Computed values

At the N12 level, InCu2TlCl6 (space group No. 148) (remark: doubtful: it includes the strain energy of another functional's geometry) shows a ΔE_f of -0.80 eV per atom. According to MS-PBEl, tetragonal CHN (remark: doubtful) has a directionally averaged hole effective mass (harmonic mean) of 3.145 m_0. At the PET-OMAD-S (machine-learned potential) level, Cu2InAlSSe3 (space group P1) shows a ΔE_f of -0.54 eV per atom. At the PBEsol level, Hf2MnIr2NiAl2 (space group P-4m2) (remark: without LO-TO splitting) shows a highest optical phonon frequency at Γ of 321 cm⁻¹. At the HSE06 level, AlNaSiO4 (space group No. 5) shows a calculated band-gap energy of 5.89 eV. According to HSE06, Nb2PbO6 (space group No. 51) has an E_onset (α = 10 μm⁻¹) of 4.011 eV, an optical reflectivity at a wavelength of 589 nm of 17.32 %, a real part of the complex refractive index at 589 nm of 2.426, a 589 nm extinction coefficient of 0.000, a real part of the complex refractive index at 193 nm of 2.036 and a 193 nm extinction coefficient of 1.988. As measured, Nb2PbO6 (changbaiite (trigonal), R3m) has a refractive index of 2.476 (at 589 nm, in the basal plane). At the r2SCAN+D3(BJ) level, SiCl4 (space group No. 217) (under 1.5 GPa pressure) shows a cell volume per atom of 27.6 Å3/atom. According to r2SCAN, V6Ga2C (space group I4/mmm) (+1.5% biaxial strain in the (100) plane) has a cell volume per atom of 12.8 Å3/atom.